Relaxed structures from a DFT study of Pb on Ga's site in free-standing monolayer GaSe

They can include metastable forms and reference structures, such as a clean host or a free molecule. Learned potentials proposed many of the starting structures, and made any amorphous part.

A slab (Ga71PbSe72, net moment 1 μB), relaxed in HSE06:
144
Lattice="22.6561 0 0 -11.328 19.6207 0 0 0 21" pbc="T T F"
Se -0.002 2.299 7.88
Se -9.337 18.469 7.879
Se 3.772 2.178 8.025
Se 7.558 2.184 7.983
Se 11.337 2.182 7.994
Se 15.115 2.182 8.01
Se 16.994 5.441 8.009
Se -1.895 5.452 8.028
Se 1.897 5.466 8.007
Se 5.671 5.453 7.983
Se 9.447 5.454 7.988
Se 13.22 5.451 7.998
Se -3.778 8.722 7.993
Se 0 8.724 7.993
Se 3.781 8.732 7.981
Se 7.558 8.726 7.994
Se 11.331 8.723 7.998
Se 15.103 8.72 8.003
Se -5.664 11.988 7.993
Se -1.888 11.99 7.994
Se 1.892 11.995 7.996
Se 5.667 11.998 7.994
Se 9.447 11.998 8.009
Se 13.209 11.996 8.009
Se -7.554 15.253 8.027
Se -3.773 15.258 7.993
Se 0.006 15.262 7.996
Se 3.786 15.266 8.013
Se -5.645 18.531 8.007
Se -1.875 18.529 7.981
Se 1.897 18.529 7.994
Se 9.402 18.508 7.998
Se 18.892 2.157 8.089
Se 7.568 15.274 8.071
Se 11.314 15.281 8.088
Se 5.684 18.537 8.072
Ga 0.081 0.046 8.853
Ga 7.576 0.007 9.141
Ga 11.334 -0.001 9.142
Ga 5.678 3.278 9.146
Ga 9.445 3.274 9.14
Ga 7.558 6.542 9.14
Ga 11.332 6.542 9.148
Ga 3.794 6.557 9.141
Ga -5.663 9.811 9.15
Ga -1.889 9.811 9.147
Ga 1.892 9.812 9.143
Ga 5.667 9.816 9.142
Ga -3.776 13.079 9.147
Ga 0.001 13.081 9.146
Ga -1.884 16.353 9.143
Ga 15.092 0.007 9.171
Ga -1.866 3.276 9.19
Ga 1.877 3.284 9.155
Ga 13.221 3.272 9.154
Ga 16.985 3.274 9.188
Ga 15.105 6.538 9.156
Ga 0.003 6.552 9.157
Ga 18.869 6.551 9.161
Ga 9.445 9.813 9.154
Ga 13.215 9.812 9.156
Ga 3.779 13.081 9.155
Ga 7.552 13.066 9.171
Ga 11.328 13.072 9.187
Ga 15.108 13.065 9.161
Ga -5.652 16.347 9.156
Ga 5.657 16.347 9.2
Ga -9.424 16.366 9.189
Ga 1.89 16.353 9.155
Ga -7.546 19.604 9.154
Ga 9.436 16.377 9.255
Ga 7.574 19.603 9.256
Ga 7.582 0.007 11.593
Ga 11.321 -0.001 11.598
Ga 15.052 0.004 11.622
Ga 1.877 3.304 11.622
Ga 5.676 3.277 11.6
Ga 9.442 3.275 11.597
Ga 13.217 3.274 11.611
Ga 16.986 3.271 11.641
Ga 7.557 6.539 11.597
Ga 11.33 6.541 11.604
Ga 15.103 6.539 11.613
Ga 0.004 6.559 11.611
Ga 3.797 6.564 11.594
Ga 18.862 6.563 11.614
Ga -5.663 9.811 11.606
Ga -1.891 9.813 11.604
Ga 1.889 9.81 11.6
Ga 5.66 9.804 11.598
Ga 9.444 9.808 11.611
Ga 13.214 9.81 11.613
Ga 7.53 13.034 11.622
Ga -3.775 13.077 11.604
Ga -0.004 13.078 11.602
Ga 3.768 13.07 11.612
Ga 11.326 13.075 11.641
Ga 15.115 13.053 11.614
Ga -5.646 16.345 11.611
Ga 1.875 16.349 11.612
Ga -1.887 16.352 11.6
Ga -7.529 19.595 11.621
Ga -1.864 3.306 11.66
Ga 5.631 16.331 11.654
Ga 9.368 16.344 11.729
Ga -9.398 16.353 11.659
Ga 7.51 19.561 11.73
Pb 11.23 19.567 11.71
Se 3.78 2.182 12.733
Se 1.916 5.493 12.747
Se -5.614 18.534 12.747
Se 7.56 2.184 12.753
Se 11.324 2.18 12.751
Se 15.09 2.182 12.782
Se 18.888 2.185 12.783
Se -1.904 5.499 12.766
Se 5.671 5.455 12.753
Se 9.442 5.451 12.753
Se 13.212 5.453 12.763
Se 16.988 5.459 12.779
Se -3.78 8.736 12.768
Se 0.001 8.734 12.761
Se 3.779 8.728 12.758
Se 7.55 8.717 12.751
Se 11.329 8.715 12.763
Se 15.105 8.721 12.76
Se -5.653 11.98 12.768
Se -1.889 11.99 12.756
Se 1.878 11.985 12.757
Se 5.642 11.961 12.773
Se 9.435 11.977 12.782
Se 13.221 11.982 12.779
Se -7.519 15.222 12.765
Se 3.741 15.24 12.783
Se 7.493 15.18 12.8
Se -3.764 15.254 12.761
Se -0.01 15.255 12.757
Se 11.336 15.264 12.782
Se -1.88 18.529 12.758
Se 1.852 18.526 12.773
Se 5.564 18.519 12.8
Se -9.229 18.434 12.948
Se 0.023 2.414 12.951
Se 9.113 18.341 13.121

A slab (Ga71PbSe72, net moment 1 μB), relaxed in HSE06:
144
Lattice="22.6561 0 0 -11.328 19.6207 0 0 0 21" pbc="T T F"
Se 0.001 2.28 7.927
Se -9.34 18.473 7.9
Se 7.556 2.185 8.002
Se 11.336 2.182 8.009
Se 15.116 2.182 8.023
Se 13.221 5.45 8.011
Se 16.995 5.441 8.023
Se 1.895 5.459 8.033
Se 5.67 5.451 8.001
Se 9.446 5.453 8.003
Se -3.776 8.721 8.007
Se 0 8.721 8.012
Se 3.779 8.729 7.996
Se 7.557 8.724 8.007
Se 11.331 8.721 8.009
Se 15.105 8.718 8.015
Se -5.662 11.987 8.004
Se -1.887 11.99 8.009
Se 1.891 11.993 8.01
Se 5.665 11.995 8.003
Se 9.446 11.996 8.017
Se 13.211 11.994 8.017
Se -7.552 15.252 8.037
Se -3.772 15.259 8.007
Se 0.005 15.262 8.01
Se 3.783 15.265 8.023
Se -5.648 18.532 8.025
Se -1.878 18.53 7.997
Se 1.894 18.53 8.007
Se 9.391 18.501 7.996
Se 3.769 2.179 8.052
Se 18.896 2.163 8.102
Se -1.892 5.447 8.051
Se 7.562 15.267 8.069
Se 11.319 15.278 8.088
Se 5.678 18.537 8.075
Ga 0.064 0.017 8.886
Ga 7.575 0.007 9.158
Ga 11.333 -0.001 9.157
Ga 15.092 0.006 9.182
Ga -1.865 3.273 9.219
Ga 1.878 3.281 9.191
Ga 5.678 3.278 9.168
Ga 9.444 3.274 9.157
Ga 13.222 3.272 9.168
Ga 16.987 3.274 9.202
Ga 7.558 6.541 9.156
Ga 11.332 6.541 9.161
Ga 15.106 6.538 9.169
Ga 0.003 6.551 9.18
Ga 3.794 6.556 9.159
Ga 18.869 6.551 9.177
Ga -5.662 9.81 9.162
Ga -1.889 9.811 9.163
Ga 1.892 9.811 9.159
Ga 5.666 9.814 9.154
Ga 9.444 9.812 9.164
Ga 13.216 9.811 9.166
Ga -3.776 13.078 9.161
Ga 0.001 13.081 9.161
Ga 3.779 13.08 9.166
Ga 7.551 13.064 9.176
Ga 11.329 13.071 9.192
Ga 15.109 13.064 9.17
Ga -5.653 16.347 9.171
Ga 5.658 16.346 9.205
Ga -9.423 16.364 9.197
Ga -1.885 16.353 9.158
Ga 1.89 16.353 9.167
Ga 9.433 16.368 9.248
Ga -7.547 19.604 9.178
Ga 7.568 19.603 9.256
Ga 7.585 0.007 11.611
Ga 11.323 0 11.613
Ga 15.056 0.004 11.634
Ga 5.676 3.278 11.622
Ga 9.443 3.275 11.614
Ga 13.217 3.274 11.625
Ga 7.558 6.54 11.613
Ga 11.33 6.541 11.617
Ga 15.103 6.539 11.626
Ga 0.004 6.564 11.634
Ga 3.802 6.571 11.612
Ga 18.859 6.57 11.629
Ga -5.664 9.813 11.618
Ga -1.891 9.816 11.62
Ga 1.891 9.813 11.617
Ga 5.662 9.808 11.61
Ga 9.444 9.808 11.621
Ga 13.215 9.809 11.623
Ga 7.531 13.035 11.628
Ga -3.775 13.078 11.618
Ga -0.003 13.08 11.616
Ga 3.771 13.072 11.623
Ga 11.327 13.073 11.646
Ga 15.115 13.052 11.623
Ga -5.646 16.343 11.626
Ga 1.877 16.35 11.625
Ga -1.886 16.352 11.615
Ga -7.526 19.593 11.645
Ga -1.864 3.316 11.69
Ga 1.878 3.316 11.659
Ga 16.988 3.272 11.655
Ga -9.399 16.35 11.667
Ga 5.635 16.333 11.659
Ga 9.373 16.338 11.72
Ga 7.511 19.565 11.729
Pb 11.248 19.609 11.753
Se 3.782 2.182 12.758
Se 7.562 2.184 12.772
Se 11.326 2.18 12.767
Se 15.091 2.182 12.795
Se 18.887 2.181 12.798
Se -1.91 5.512 12.787
Se 1.923 5.508 12.772
Se 5.673 5.458 12.772
Se 9.443 5.452 12.769
Se 13.213 5.453 12.776
Se 16.987 5.46 12.793
Se -3.782 8.741 12.783
Se 0.001 8.741 12.779
Se 3.783 8.735 12.775
Se 7.552 8.719 12.764
Se 11.329 8.716 12.774
Se 15.105 8.722 12.772
Se -5.654 11.981 12.78
Se -1.888 11.993 12.771
Se 1.881 11.988 12.771
Se 5.645 11.965 12.783
Se 9.436 11.977 12.789
Se 13.221 11.981 12.787
Se -7.52 15.219 12.776
Se 3.745 15.242 12.792
Se 7.499 15.183 12.803
Se -3.763 15.254 12.775
Se -0.007 15.257 12.771
Se 11.334 15.261 12.787
Se -5.61 18.532 12.765
Se -1.877 18.529 12.774
Se 1.855 18.526 12.786
Se 5.571 18.519 12.808
Se 0.021 2.461 13.006
Se -9.225 18.422 12.967
Se 9.132 18.344 13.1

A slab (Ga71PbSe72, charge -1), relaxed in HSE06:
144
Lattice="22.6561 0 0 -11.328 19.6207 0 0 0 21" pbc="T T F"
Se 7.534 2.186 7.932
Se 11.327 2.183 7.913
Se 15.121 2.185 7.929
Se 5.659 5.432 7.933
Se 9.438 5.449 7.911
Se 13.216 5.449 7.91
Se 16.996 5.433 7.93
Se -3.773 8.721 7.902
Se 0 8.711 7.932
Se 3.773 8.719 7.904
Se 7.554 8.718 7.915
Se 11.327 8.722 7.911
Se 15.1 8.719 7.913
Se -5.663 11.992 7.902
Se -1.888 11.991 7.914
Se 1.889 11.99 7.916
Se 5.662 11.991 7.902
Se 9.453 12.003 7.932
Se 13.202 12.003 7.931
Se -3.785 15.266 7.932
Se 0 15.262 7.915
Se 3.785 15.266 7.931
Se -1.89 18.529 7.901
Se 1.888 18.529 7.899
Se 0 2.171 8.01
Se -1.887 5.433 7.989
Se 1.887 5.432 7.991
Se -7.568 15.27 7.99
Se 7.568 15.27 7.99
Se -9.447 18.535 8.013
Se -5.681 18.539 7.99
Se 5.68 18.54 7.989
Se 9.449 18.535 8.01
Se 3.741 2.159 8.061
Se 18.915 2.161 8.06
Se 11.329 15.301 8.06
Ga 7.565 0.004 9.082
Ga 15.089 0.004 9.079
Ga 5.655 3.264 9.126
Ga 9.433 3.269 9.067
Ga 13.222 3.269 9.066
Ga 17 3.265 9.122
Ga -0.001 6.541 9.12
Ga 3.786 6.549 9.084
Ga 7.548 6.534 9.069
Ga 11.328 6.54 9.061
Ga 15.107 6.535 9.066
Ga 18.869 6.551 9.082
Ga -5.661 9.812 9.053
Ga -1.892 9.808 9.068
Ga 1.892 9.807 9.069
Ga 5.66 9.812 9.055
Ga 9.442 9.816 9.068
Ga 13.213 9.816 9.067
Ga -3.781 13.079 9.067
Ga 0 13.082 9.064
Ga 3.781 13.079 9.068
Ga 7.548 13.066 9.082
Ga 11.328 13.09 9.125
Ga 15.107 13.066 9.082
Ga -5.665 16.351 9.119
Ga -1.889 16.356 9.067
Ga 1.889 16.356 9.067
Ga 5.665 16.352 9.118
Ga 0 19.616 9.052
Ga -1.837 3.263 9.194
Ga 1.837 3.261 9.195
Ga -9.422 16.399 9.198
Ga 9.423 16.399 9.196
Ga -7.585 19.582 9.197
Ga 7.584 19.582 9.195
Ga -0.001 0 9.367
Ga 7.617 0.001 11.531
Ga 15.038 0.001 11.529
Ga 9.437 3.273 11.523
Ga 13.218 3.273 11.522
Ga 7.554 6.536 11.525
Ga 11.328 6.54 11.516
Ga 15.102 6.536 11.522
Ga 3.809 6.593 11.533
Ga 18.846 6.595 11.531
Ga -5.66 9.811 11.509
Ga -1.894 9.818 11.525
Ga 1.894 9.818 11.526
Ga 5.66 9.811 11.51
Ga 9.443 9.811 11.524
Ga 13.211 9.811 11.523
Ga 7.521 13.024 11.531
Ga 15.135 13.023 11.531
Ga -3.772 13.072 11.525
Ga 0 13.081 11.518
Ga 3.773 13.072 11.526
Ga -1.879 16.353 11.524
Ga 1.88 16.353 11.524
Ga 0 19.616 11.507
Ga 5.658 3.266 11.579
Ga 16.997 3.267 11.575
Ga -0.001 6.568 11.575
Ga 11.328 13.087 11.578
Ga -5.64 16.336 11.575
Ga 5.641 16.338 11.574
Ga -1.858 3.347 11.658
Ga 1.856 3.347 11.659
Ga -9.357 16.339 11.662
Ga 9.358 16.342 11.66
Ga -7.499 19.553 11.661
Ga 7.501 19.556 11.659
Pb -11.325 19.618 12.314
Se 3.779 2.182 12.739
Se 7.575 2.181 12.698
Se 11.328 2.178 12.662
Se 15.081 2.181 12.695
Se 18.875 2.183 12.737
Se 5.677 5.469 12.699
Se 9.447 5.454 12.673
Se 13.209 5.453 12.672
Se 16.978 5.469 12.696
Se -1.952 5.574 12.716
Se 1.949 5.574 12.717
Se 7.551 8.721 12.665
Se 11.328 8.712 12.673
Se 15.105 8.721 12.663
Se -3.792 8.759 12.688
Se 0 8.763 12.692
Se 3.792 8.758 12.689
Se -5.638 11.956 12.687
Se -1.881 11.995 12.674
Se 1.882 11.995 12.674
Se 5.638 11.956 12.689
Se 9.43 11.97 12.698
Se 13.226 11.97 12.697
Se -7.476 15.142 12.716
Se 7.477 15.144 12.715
Se -3.739 15.239 12.691
Se 3.741 15.241 12.691
Se 0 15.255 12.673
Se 11.328 15.256 12.739
Se -5.523 18.523 12.717
Se -1.845 18.526 12.687
Se 1.846 18.526 12.687
Se 5.524 18.525 12.714
Se -0.002 2.751 13.094
Se -8.938 18.241 13.101
Se 8.939 18.245 13.097

A slab (Ga71PbSe72, charge -1), relaxed in HSE06:
144
Lattice="22.6561 0 0 -11.328 19.6207 0 0 0 21" pbc="T T F"
Se -0.009 2.331 7.67
Se -9.311 18.445 7.664
Se 7.572 2.187 7.847
Se 5.68 5.463 7.846
Se 3.771 2.177 7.875
Se 11.354 2.183 7.89
Se 15.136 2.177 7.933
Se 17.002 5.426 7.927
Se -1.901 5.451 7.924
Se 1.908 5.497 7.861
Se 9.46 5.461 7.874
Se 13.232 5.45 7.905
Se -3.779 8.721 7.894
Se 0 8.736 7.876
Se 7.568 8.74 7.888
Se 11.336 8.732 7.904
Se 15.105 8.72 7.915
Se 3.79 8.753 7.859
Se -5.664 11.987 7.893
Se -1.884 11.993 7.889
Se 1.901 12.006 7.896
Se 5.679 12.021 7.901
Se 9.454 12.017 7.93
Se 13.201 12.009 7.925
Se -7.556 15.247 7.92
Se -3.762 15.252 7.876
Se 0.021 15.264 7.897
Se 3.809 15.28 7.945
Se -5.614 18.524 7.86
Se -1.853 18.527 7.86
Se 1.923 18.529 7.903
Se 18.904 2.113 8.07
Se 7.601 15.315 8.064
Se 11.282 15.313 8.065
Se 5.737 18.546 8.067
Se 9.523 18.578 8.079
Ga 7.584 0.005 9.004
Ga 0.335 0.188 8.983
Ga 1.836 3.28 8.97
Ga 5.67 3.273 8.994
Ga 9.449 3.273 9.018
Ga 7.56 6.545 9.017
Ga 11.339 6.546 9.044
Ga 0.009 6.551 9.028
Ga 3.797 6.566 9.004
Ga -1.887 9.812 9.039
Ga 1.896 9.815 9.027
Ga 5.671 9.83 9.031
Ga -3.775 13.081 9.039
Ga 0.005 13.083 9.042
Ga -5.651 16.352 9.026
Ga -1.88 16.355 9.028
Ga -7.57 19.57 8.967
Ga 0.021 19.616 9.033
Ga 15.115 0.005 9.102
Ga -1.809 3.252 9.071
Ga 13.238 3.267 9.06
Ga 17.01 3.26 9.125
Ga -3.778 6.547 9.065
Ga 15.118 6.534 9.065
Ga -5.658 9.814 9.053
Ga 9.449 9.829 9.058
Ga 13.218 9.824 9.064
Ga -7.547 13.075 9.063
Ga 3.789 13.089 9.067
Ga 7.562 13.086 9.099
Ga 11.328 13.099 9.121
Ga -9.416 16.426 9.064
Ga 1.902 16.357 9.068
Ga 5.672 16.355 9.172
Ga 9.451 16.461 9.296
Ga 7.656 19.573 9.3
Ga 1.849 3.271 11.439
Ga 5.668 3.272 11.445
Ga -7.578 19.587 11.436
Ga 7.571 0.006 11.455
Ga -1.83 3.281 11.549
Ga 9.438 3.273 11.474
Ga 13.224 3.271 11.517
Ga 0.013 6.549 11.482
Ga 7.554 6.537 11.474
Ga 11.333 6.542 11.499
Ga 15.113 6.535 11.522
Ga -3.786 6.557 11.517
Ga 3.792 6.557 11.455
Ga -5.659 9.814 11.509
Ga -1.889 9.809 11.496
Ga 1.888 9.802 11.485
Ga 5.651 9.796 11.486
Ga 9.445 9.816 11.515
Ga 13.217 9.82 11.521
Ga 7.512 13.016 11.545
Ga -7.544 13.065 11.515
Ga -3.779 13.081 11.496
Ga -0.009 13.076 11.497
Ga 3.762 13.063 11.525
Ga 1.866 16.347 11.526
Ga -9.406 16.396 11.543
Ga -5.653 16.358 11.481
Ga -1.897 16.354 11.485
Ga -0.02 19.616 11.488
Ga 3.702 19.617 11.548
Ga 17.006 3.255 11.577
Ga 11.321 13.098 11.573
Ga 5.618 16.323 11.625
Pb 11.1 19.505 11.74
Ga 9.315 16.389 11.786
Ga 7.526 19.49 11.79
Se 3.771 2.177 12.549
Se 7.55 2.185 12.614
Se 11.315 2.181 12.637
Se 5.668 5.446 12.614
Se 9.439 5.449 12.633
Se -1.89 5.494 12.645
Se 1.926 5.475 12.592
Se 0.002 8.725 12.642
Se 3.774 8.712 12.637
Se 7.547 8.709 12.636
Se -1.894 11.988 12.648
Se -7.519 15.24 12.642
Se -3.773 15.261 12.641
Se -1.899 18.533 12.638
Se -5.63 18.551 12.591
Se 15.083 2.184 12.705
Se 18.913 2.194 12.717
Se 13.212 5.455 12.663
Se 16.995 5.462 12.693
Se -3.775 8.736 12.666
Se 11.33 8.714 12.662
Se 15.109 8.723 12.662
Se 5.622 11.93 12.684
Se -5.651 11.985 12.665
Se 1.866 11.971 12.652
Se 9.433 11.969 12.702
Se 13.227 11.986 12.691
Se 3.706 15.22 12.714
Se -0.029 15.251 12.652
Se 11.357 15.279 12.713
Se 1.814 18.524 12.685
Se 0.056 2.429 12.847
Se 7.448 15.114 12.763
Se -9.213 18.459 12.837
Se 5.486 18.511 12.765
Se 8.874 18.199 13.336

A slab (Ga71PbSe72, net moment 1 μB), relaxed in HSE06:
144
Lattice="22.6561 0 0 -11.328 19.6207 0 0 0 21" pbc="T T F"
Se 7.549 2.183 8.032
Se 11.329 2.182 8.029
Se 15.109 2.183 8.033
Se 0.001 2.271 7.959
Se 5.666 5.445 8.032
Se 16.992 5.444 8.032
Se 9.441 5.45 8.027
Se 13.216 5.45 8.027
Se -3.776 8.723 8.02
Se 0.001 8.719 8.033
Se 3.777 8.723 8.02
Se 7.554 8.719 8.029
Se 11.329 8.719 8.027
Se 15.103 8.719 8.029
Se -5.661 11.988 8.02
Se -1.888 11.99 8.028
Se 1.889 11.99 8.028
Se 5.662 11.988 8.021
Se 9.446 11.992 8.032
Se 13.212 11.992 8.032
Se -3.776 15.261 8.033
Se 0.001 15.261 8.028
Se 3.777 15.261 8.033
Se -9.36 18.485 7.96
Se -1.885 18.529 8.02
Se 1.886 18.529 8.021
Se 9.361 18.484 7.958
Se 3.763 2.172 8.096
Se 18.894 2.172 8.096
Se -1.892 5.45 8.064
Se 1.893 5.45 8.064
Se -7.553 15.256 8.064
Se 7.554 15.256 8.065
Se 11.329 15.275 8.096
Se -5.661 18.534 8.064
Se 5.662 18.534 8.065
Ga 0 0 8.909
Ga 7.57 0.006 9.188
Ga 11.329 -0.001 9.176
Ga 15.086 0.006 9.189
Ga -1.87 3.276 9.23
Ga 1.872 3.276 9.23
Ga 5.673 3.275 9.205
Ga 9.44 3.272 9.182
Ga 13.217 3.272 9.183
Ga 16.984 3.275 9.205
Ga 0.001 6.549 9.202
Ga 7.554 6.538 9.182
Ga 11.329 6.54 9.18
Ga 15.103 6.538 9.182
Ga 3.791 6.552 9.188
Ga 18.867 6.552 9.188
Ga -5.663 9.81 9.176
Ga -1.89 9.81 9.181
Ga 1.891 9.81 9.181
Ga 5.664 9.81 9.176
Ga 9.443 9.809 9.182
Ga 13.214 9.809 9.182
Ga -3.777 13.078 9.181
Ga 0.001 13.08 9.18
Ga 3.778 13.078 9.181
Ga 7.549 13.062 9.188
Ga 11.329 13.07 9.205
Ga 15.109 13.062 9.188
Ga -5.656 16.346 9.202
Ga 5.657 16.346 9.203
Ga -9.426 16.362 9.23
Ga -1.886 16.353 9.181
Ga 1.887 16.353 9.181
Ga 9.427 16.362 9.23
Ga -7.555 19.603 9.23
Ga 7.556 19.603 9.23
Ga 7.593 0.004 11.64
Ga 11.329 -0.001 11.633
Ga 15.065 0.004 11.641
Ga 9.442 3.274 11.639
Ga 13.216 3.274 11.639
Ga 7.556 6.539 11.639
Ga 11.329 6.54 11.636
Ga 15.101 6.539 11.639
Ga 3.801 6.572 11.64
Ga 18.857 6.572 11.64
Ga -5.663 9.81 11.632
Ga -1.891 9.815 11.638
Ga 1.892 9.815 11.638
Ga 5.664 9.81 11.632
Ga 9.444 9.807 11.639
Ga 13.214 9.807 11.639
Ga 7.537 13.043 11.641
Ga 15.121 13.043 11.64
Ga -3.773 13.074 11.638
Ga 0.001 13.08 11.635
Ga 3.774 13.074 11.638
Ga -1.881 16.351 11.638
Ga 1.882 16.351 11.638
Ga -1.87 3.32 11.7
Ga 1.872 3.32 11.7
Ga 5.672 3.274 11.659
Ga 16.986 3.274 11.659
Ga 0.001 6.564 11.657
Ga 11.329 13.072 11.659
Ga -9.387 16.34 11.7
Ga -5.643 16.338 11.657
Ga 5.644 16.338 11.657
Ga 9.388 16.339 11.7
Ga -7.516 19.58 11.7
Ga 7.517 19.58 11.7
Pb 0.002 -0.001 11.784
Se 3.776 2.18 12.799
Se 7.564 2.182 12.802
Se 11.329 2.18 12.787
Se 15.094 2.182 12.803
Se 18.881 2.179 12.799
Se -1.918 5.514 12.803
Se 1.92 5.514 12.803
Se 5.672 5.458 12.802
Se 9.444 5.452 12.792
Se 13.213 5.452 12.792
Se 16.986 5.458 12.802
Se -3.783 8.74 12.799
Se 0.001 8.742 12.799
Se 3.784 8.74 12.799
Se 7.553 8.72 12.786
Se 11.329 8.716 12.792
Se 15.105 8.72 12.786
Se -5.65 11.973 12.799
Se -1.885 11.992 12.79
Se 1.886 11.992 12.79
Se 5.651 11.973 12.799
Se 9.437 11.98 12.802
Se 13.22 11.98 12.802
Se -7.511 15.201 12.803
Se -3.756 15.249 12.799
Se 3.757 15.249 12.8
Se 7.512 15.201 12.804
Se 0.001 15.257 12.79
Se 11.329 15.261 12.799
Se -5.592 18.525 12.803
Se -1.866 18.527 12.799
Se 1.868 18.527 12.799
Se 5.593 18.525 12.804
Se 0.001 2.482 13.04
Se -9.176 18.378 13.042
Se 9.179 18.38 13.039

A slab (Ga71PbSe72, charge +1), relaxed in rev-vdW-DF2:
144
Lattice="22.7553 0 0 -11.3777 19.7067 0 0 0 21" pbc="T T F"
Se 0 2.318 8.027
Se -9.371 18.548 8.023
Se 9.371 18.548 8.024
Se 3.804 2.197 8.1
Se 7.591 2.193 8.092
Se 11.378 2.191 8.091
Se 15.165 2.192 8.092
Se 18.952 2.197 8.103
Se -1.902 5.483 8.107
Se 1.902 5.483 8.108
Se 5.694 5.478 8.093
Se 9.484 5.476 8.09
Se 13.272 5.475 8.091
Se 17.062 5.478 8.093
Se -3.793 8.761 8.091
Se 0 8.758 8.096
Se 3.794 8.762 8.089
Se 7.586 8.758 8.091
Se 11.378 8.756 8.09
Se 15.17 8.758 8.091
Se -5.686 12.04 8.089
Se -1.896 12.043 8.092
Se 1.896 12.043 8.093
Se 5.687 12.04 8.088
Se 9.481 12.036 8.091
Se 13.275 12.036 8.091
Se -7.58 15.318 8.103
Se -3.792 15.327 8.093
Se 0 15.327 8.092
Se 3.793 15.327 8.094
Se 7.58 15.318 8.105
Se 11.378 15.313 8.099
Se -5.678 18.613 8.105
Se -1.892 18.611 8.087
Se 1.893 18.611 8.088
Se 5.678 18.613 8.104
Ga 0 0 8.638
Ga 3.845 0.03 9.296
Ga 7.609 0.008 9.276
Ga 11.378 0.003 9.271
Ga 15.148 0.008 9.277
Ga 18.909 0.029 9.298
Ga 1.95 3.315 9.301
Ga 5.717 3.3 9.28
Ga 9.489 3.291 9.274
Ga 13.267 3.291 9.274
Ga 17.038 3.301 9.281
Ga 20.807 3.317 9.302
Ga -0.001 6.583 9.286
Ga 3.811 6.585 9.278
Ga 7.595 6.572 9.275
Ga 11.378 6.569 9.273
Ga 15.161 6.572 9.275
Ga 18.945 6.584 9.279
Ga 9.483 9.844 9.274
Ga 13.272 9.843 9.274
Ga -1.898 9.856 9.275
Ga 1.899 9.856 9.275
Ga 5.692 9.852 9.273
Ga 17.064 9.852 9.273
Ga -3.791 13.134 9.273
Ga 0 13.138 9.273
Ga 3.792 13.134 9.273
Ga 7.58 13.114 9.276
Ga 11.378 13.105 9.28
Ga 15.175 13.114 9.276
Ga -5.677 16.415 9.282
Ga -1.893 16.423 9.273
Ga 1.893 16.423 9.273
Ga 5.677 16.416 9.282
Ga 9.481 16.361 9.297
Ga 13.275 16.361 9.296
Pb -11.376 19.703 11.496
Ga 7.615 0.008 11.733
Ga 11.378 0.003 11.73
Ga 15.142 0.007 11.734
Ga 5.709 3.295 11.74
Ga 9.488 3.291 11.733
Ga 13.268 3.291 11.733
Ga 17.047 3.296 11.74
Ga -0.001 6.589 11.742
Ga 3.814 6.589 11.735
Ga 7.594 6.571 11.733
Ga 11.378 6.569 11.732
Ga 15.162 6.571 11.734
Ga 18.943 6.589 11.737
Ga 9.484 9.844 11.733
Ga 13.272 9.844 11.733
Ga -1.899 9.858 11.734
Ga 1.9 9.858 11.734
Ga 5.692 9.851 11.731
Ga 17.064 9.851 11.732
Ga -3.79 13.133 11.732
Ga 0 13.138 11.731
Ga 3.79 13.133 11.732
Ga 7.577 13.108 11.734
Ga 11.378 13.115 11.739
Ga 15.178 13.109 11.733
Ga -5.671 16.411 11.738
Ga -1.891 16.423 11.731
Ga 1.891 16.422 11.731
Ga 5.671 16.413 11.739
Ga -1.916 3.328 11.765
Ga 1.918 3.327 11.764
Ga -9.453 16.379 11.759
Ga 9.454 16.381 11.76
Ga -7.535 19.704 11.76
Ga 7.536 19.702 11.761
Se 3.801 2.193 12.919
Se 7.593 2.192 12.918
Se 11.378 2.19 12.914
Se 15.162 2.192 12.918
Se 18.956 2.193 12.917
Se -1.909 5.505 12.923
Se 1.91 5.505 12.92
Se 5.696 5.479 12.919
Se 9.484 5.475 12.916
Se 13.271 5.475 12.916
Se 17.06 5.479 12.92
Se -3.796 8.767 12.919
Se 0 8.77 12.919
Se 3.797 8.767 12.919
Se 7.586 8.758 12.914
Se 11.378 8.755 12.916
Se 15.17 8.758 12.914
Se -5.683 12.036 12.917
Se -1.895 12.044 12.914
Se 1.895 12.044 12.914
Se 5.683 12.035 12.918
Se 9.48 12.035 12.918
Se 13.276 12.035 12.917
Se -7.564 15.3 12.919
Se -3.784 15.323 12.916
Se 0 15.326 12.913
Se 3.784 15.322 12.916
Se 7.564 15.299 12.918
Se 11.378 15.319 12.917
Se -5.654 18.608 12.917
Se -1.886 18.61 12.917
Se 1.887 18.61 12.917
Se 5.654 18.607 12.92
Se 0.001 2.295 12.977
Se -9.386 18.556 12.975
Se 9.388 18.557 12.975
